Calculated properties

Q: What does DFT (PBEsol) give for Hf₂Si₃N₅ in I4/mmm, tetragonal?
A: The density of states within about 0.2 eV of the Fermi energy is 0.219 states/eV per atom.

Task: estimate the DFT (PBEsol) result for gold indium tin antimonide (AuIn₂Sn₂Sb) in R3m, rhombohedral (ε_biax = -1.2% in the (0001) plane).
Answer: density of states within about 0.2 eV of the Fermi energy 0.404 states/eV per atom and average of the two in-plane principal stresses (tension taken as positive) -0.815 GPa

Q: What does optB88-vdW give for CdMgPt4 in P-6?
A: The density of states within about 0.2 eV of the Fermi energy is 0.460 states/eV per atom.

Q: What does DFT (PBE) give for BTaC₂ in P3m1, trigonal (cell parameters taken from BVC₂)?
A: The density of states within about 0.2 eV of the Fermi energy is 0.368 states/eV per atom.